We ran r2SCAN ΔSCF on HSE06 geometries on a Si atom (bonded to 1 F at 1.59 Å, 1 O at 1.62 Å and 2 Si at 2.33 to 2.36 Å; bonded to the added F; 0.8 Å into the Si from the interface) at a Si dangling bond (backed by two Si and one O) with added F (charge 0; 0.2 Å into the Si from the interface) in a stack of SiO2/Si(001) stack (structure 3) (remark: atoms' shifts narrowly missed their lab check; one small model of the interface; the frozen core made Si's shifts 12% too large in test molecules) and found that its Si 2p core-level shift (CLS) referenced to the same atom in the defect-free cell is 1.02 eV. When CHNH2(ads) → NH2(ads) + CH(ads) on CoSi2(111) with Si termination is calculated with rev-vdW-DF2 (remark: this method missed its lab check), the ETS − EIS, with the adsorbed reactant as initial state is 0.87 eV. We ran LAK on r2SCAN geometries on a Zn atom (neighbours O at 1.90, 1.94 and 2.09 Å; H at 1.70 Å; nearest metal In at 3.04 Å; 1.7 Å from the defect) at an O vacancy holding one H (charge 0; as H on metal; the missing O was bonded to 2 In and 1 Zn; nearest metals Zn at 1.8 Å, In at 2.1 Å, In at 2.3 Å, In at 3.4 Å and Zn at 3.4 Å) in amorphous In-Ga-Zn-O (In:Ga:Zn = 2:1:3) (remark: not checked against measurements; a learned potential made the glass; it may ionize in a larger cell; the isotropic part lacks core polarization; this form is never the stable one in HSE06) and found that its isotropic ⁶⁷Zn hyperfine coupling constant is 41.9 MHz, its ⁶⁷Zn hyperfine coupling Axx (smallest-magnitude principal value) is 38.9 MHz, its ⁶⁷Zn hyperfine principal value (intermediate in magnitude) is 39.9 MHz and its largest-magnitude principal value of the ⁶⁷Zn hyperfine tensor is 46.8 MHz. We ran HSE06 on V_O in amorphous In-Ga-Zn-O (In:Ga:Zn = 1:3:2 at. ratio) (168-atom model no. 1) (remark: a learned potential made the glass; not checked against measurements; corrected for the glass's own relaxation) and found that its minimax barrier for long-range diffusion starting at the lowest-energy site, charge state +2 is 1.71 eV. We ran LAK on r2SCAN geometries on GaN (P63mc) with Sn on 2.08% of the Ga sites (9.2×10²⁰ cm⁻³) (periodic array of neutral dopants, at the undoped r2SCAN lattice, no spin-orbit coupling) (remark: not checked against measurements) and found that its Fermi energy referenced to the CBM (RBA, dopant-free host, same electron density) is 1.134 eV and its density of states at EF with the host bands unperturbed and EF shifted to give the same electron concentration is 1.7e+21 per eV per cm³. When the reaction LaHCl2(g) + e⁻ → LaHCl⁺(g) + Cl(g) + 2e⁻ is calculated with PBE0-D3(BJ)//ωB97X-D3(BJ) (remark: not checked against measurements), the reaction threshold energy from thermochemistry at 0 K is 11.06 eV. We ran r2SCAN-D4//ωB97X-D3(BJ) on gaseous BeF2 (name: beryllium difluoride) (remark: not checked against measurements; the ion is at best metastable) and found that its adiabatic EA is 0.09 eV and its anion VDE is 0.68 eV. When the aqueous oxidation of the Si-Si bond of Si(SiH3)(NH2)(OH)-SiH3 (a cluster model of silicon with nitrogen) by H2O2 (3 more waters included explicitly, 1 mol dm⁻³ etchant, oxidation proceeds stepwise) is calculated with PBE0-D3(BJ)/SMD//B3LYP-D4 (remark: this method missed its lab check; the change with temperature is unreliable), the lg(k/s⁻¹) per bond from Eyring theory at 80 °C and c(etchant) = 1 mol/L is 2.8.